First-principles data

Q: What does DFT-r2SCAN give for hcp Y?
A: The electronic density of states near the Fermi level (within about 0.4 eV) is 1.637 states/eV per atom.